Computed values

Within rev-vdW-DF2, the band of the Si-H stretch of SiH bonded to Ge and two Si (one mode per cell) at the reacting site after the step H* + H* → H2(g) (at two bonded surface atoms (Ge-H and Ge-H)) on Si(110) with an adlayer of H (1.3 nm² surface cell) (remark: the product may have lower forms) is found to have a harm. freq. of 2049 cm-1.